Calculated properties

When a copper-on-tin substitution in tetragonal rutile SnO2 (charge 0, spin 3/2, about C2v symmetry, nucleus: Sn with 6 O at 2.02 to 2.22 Å, 3.92 Å from the atom with the most spin, mean of 2 alike) is calculated with PBEsol on HSE06 geometries (remark: the ground state is unsure; the isotropic part lacks core polarization), the isotropic ¹¹⁹Sn hyperfine coupling a is 34.2 MHz and the axial ¹¹⁹Sn hyperfine coupling b (A∥ = a + 2b) is 0.33 MHz.